* wurtzite gallium nitride, vacancy–S defect pair (Va_N–S_N), charge 0, Cs symmetry, local vibrational mode: the 3rd highest of 3, in a phonon gap: HSE06 at r²SCAN's lattice (remark: its lab check passed, but had no case like this; the structure may be metastable in r2SCAN) harmonic wavenumber 352 cm-1
* CHOH* dissociation to CH* + OH* on NiAl(100)-Al: RPBE//rev-vdW-DF2 activation barrier from the adsorbed reactant 0.12 eV
* In_4 cluster on α-cristobalite SiO2(101) (2.4 OSiMe3/nm², 2.4 OH/nm²), most stable configuration found, no reaction with the surface: rev-vdW-DF2 (remark: the same calculation in r2SCAN+rVV10 missed its lab check; may include a change of the surface itself; an atom lies within the surface) binding energy per atom against free atoms (positive if bound) 1.35 eV, energy to split into adsorbed clusters of 2 and 2 atoms 1.84 eV
* OsAl (Pm-3m, cubic), Li diffusion via vacancies, on the Al sublattice, in a pair with one Al vacancy: PBEsol on r²SCAN geometries (remark: not checked against measurements; a lower, disordered structure isn't counted; in the lowest pair an atom of Os has filled the Al vacancy and left its own site empty) solute-vacancy binding energy (positive if they attract) 0.32 eV
* amorphous indium-gallium oxide (3:1 In:Ga), O atom (bonded to 2 In and 1 Ga; 3.26 Å from the defect) at interstitial H (charge +1; as a hydroxyl; nearest metals In at 2.6 Å, In at 2.6 Å, In at 2.6 Å, In at 2.8 Å and In at 3.2 Å): r2SCAN meta-GGA (remark: not checked against measurements; a learned potential made the glass; includes a lasting rearrangement of the glass; without the cell's charged background, about 0.2 eV higher per unit of positive charge; with the core hole its sign may differ) initial-state O 1s binding-energy shift (relative to its element's mean in the defect-free film) -0.11 eV, initial-state O 1s binding-energy shift (relative to the same atom without the defect) 0.20 eV
* amorphous gallium-zinc oxide (2:1 Ga:Zn), Zn atom (with a share of the trapped electrons; neighbours O at 1.94, 1.96 and 2.25 Å; nearest metal Zn at 2.42 Å; 1.64 Å from the defect) at an O vacancy (charge 0; the missing O was bonded to 2 Ga and 2 Zn; nearest metals Zn at 1.6 Å, Zn at 1.6 Å, Ga at 1.9 Å, Ga at 2.5 Å and Ga at 3.5 Å): LAK ΔSCF on r²SCAN geometries (remark: not checked against measurements; a learned potential made the glass) core-level Zn 2p binding-energy shift (relative to its element's mean in the defect-free film) 0.30 eV
* Cu_Si substitution at the CSL Σ5 (210)[001] symmetric tilt boundary in CaF2-structured NiSi2, Γ = 1/1.30 atoms/nm²: DFT (PBEsol) (remark: not checked against measurements) segregation energy from a substitutional site in bulk NiSi2 (negative if bound) (most stable site) 0.01 eV
* bare TiN(100), ordered monolayer of the sulfonic acid C6H6O3S (R-SO3H → RSO3* + ½ H2, R = phenyl), 4.48 molecules per nm², 2 per cell: optB88-vdW on rev-vdW-DF2 geometries (remark: this kind of calculation missed its lab check; such changes were mostly too negative; noisy by about 0.05 eV) change in work function on coating 0.38 eV